| Crystal | Symmetry | Theory | Sr 4d PDOS at E_F (states/eV/Sr atom) | Au 5d PDOS at E_F (states/eV/Au atom) | Bi 6s PDOS at E_F (states/eV/Bi atom) | Bi 6p PDOS at E_F (states/eV/Bi atom) |
|---|---|---|---|---|---|---|
| orthorhombic Au2Bi4Sr | Cmmm, No. 65 | r2SCAN+rVV10 | 0.35 | 0.087 | 0.021 | 0.43 |